Calculated properties

Al₄N₂PAs (space group P3m1), point defect Se_As, 1/4 substitution by DFT (PBEsol) -> mean density of states in a window of roughly ±0.4 eV centred on E_F 0.134 states/eV per atom
Hf₃Zr₃TiN₈ (space group R3̄m) by HSEsol (remark: doubtful) -> mean density of states in a window of roughly ±0.4 eV centred on E_F 0.158 states/eV per atom
Cu₃SbSe₄ (space group I4̄2m), point defect Ag_Sb, 1/4 substitution by DFT (PBEsol) -> mean density of states in a window of roughly ±0.4 eV centred on E_F 0.472 states/eV per atom
Ti2Nb2Mo5 (space group Immm) by DFT (PBEsol) -> mean density of states in a window of roughly ±0.4 eV centred on E_F 0.929 states/eV per atom, enthalpy of mixing ΔH_mix from the I4/mmm end members Nb₄Mo₅ and Ti₄Mo₅ 1.588 meV atom⁻¹